Simulation summary

With DFT (r2SCAN), we obtain for C5Ti4W [R-3m, no. 166] a net magnetization of 0.00 μ_B/atom.
With DFT (r2SCAN), we obtain for Hf2N4NaZr [R3m, no. 160] a net magnetization of 0.00 μ_B/atom.
With HSEsol, we obtain for Ge3Te4 [C2/m, no. 12] a net magnetization of 0.00 μ_B/atom.
With DFT (r2SCAN), we obtain for CuPt-ordered AsIn2Sb a net magnetization of 0.00 μ_B/atom.
With r2SCAN+rVV10, we obtain for AlTa2Se6 [C2/m] a net magnetization of 0.00 μ_B/atom.
With r2SCAN+rVV10, we obtain for AlCs3O3 [P2_1/c, no. 14] a net magnetization of 0.00 μ_B/atom.
With DFT (r2SCAN), we obtain for BGeNaO4 [I-4, no. 82] a net magnetization of 0.00 μ_B/atom.
With DFT (r2SCAN), we obtain for AgRhTe4 [P21/c] a net magnetization of 0.00 μ_B/atom.
Calculations on LaOBr [P4/nmm] with r2SCAN+rVV10 yield a net magnetization of 0.00 μ_B/atom.
With DFT (r2SCAN), we obtain for DyIn4Pt4 [P6_3/mmc, no. 194] (remark: 4f moments left out) a net magnetization of 0.00 μ_B/atom.
Calculations on Zn2AlO2N [Pca21] with DFT (r2SCAN) yield a net magnetization of 0.00 μ_B/atom.
With DFT (r2SCAN), we obtain for CaGePd5 [P4/mmm, no. 123] a net magnetization of 0.00 μ_B/atom.